First-principles data

| crystal | space group | theory | a [Å] | c-axis length [Å] | measured |
|---|---|---|---|---|---|
| chalcopyrite AgAlS₂ | I-42d | BEEF-vdW | 5.819 | 10.435 | a = 5.707, c = 10.28 Å (chalcopyrite, 298 K) |
| α-Cd₃As₂ | I4₁/acd | revPBE+D3 | 12.634 | 25.004 | a = 12.67, c = 25.48 Å (α, body-centered tetragonal, single crystal, X-ray Weissenberg photographs) |